First-principles data

[r2SCAN on HSE06 geometries] 4H-SiC, pair made of a vacant carbon site and scandium substituting for silicon, 4H polytype, charge 0, spin 1/2, on the hexagonal site of C and the quasi-cubic site of Si, about Cs symmetry, nucleus: Si with 4 C at 1.88 to 1.91 Å, 3.0 Å from the atom with the most spin (remark: the isotropic part lacks core polarization): ²⁹Si isotropic hyperfine coupling constant = -32.4 MHz, anisotropic part b of the silicon-29 hyperfine interaction (where A∥ = a + 2b) = -3.49 MHz
[PBEsol on HSE06 geometries] diamond cubic Si [Fd-3m], pair made of a sodium interstitial and gold on a lattice site, charge -1, spin 1/2, about C1 symmetry, nucleus: Si with 4 Si at 2.35 to 2.36 Å, 3.83 Å from the atom with the most spin (remark: the isotropic part lacks core polarization): ²⁹Si isotropic hyperfine coupling constant = -20.3 MHz, anisotropic part b of the silicon-29 hyperfine interaction (where A∥ = a + 2b) = -3.38 MHz
[PBEsol on HSE06 geometries] α-quartz SiO2, cadmium substituting for silicon, charge +1, spin 3/2, about C1 symmetry, nucleus: Si with 4 O at 1.60 to 1.67 Å, 1.67 Å from the atom with the most spin (remark: a lower, rearranged state exists; the isotropic part lacks core polarization): ²⁹Si isotropic hyperfine coupling constant = 10.8 MHz, anisotropic part b of the silicon-29 hyperfine interaction (where A∥ = a + 2b) = 0.48 MHz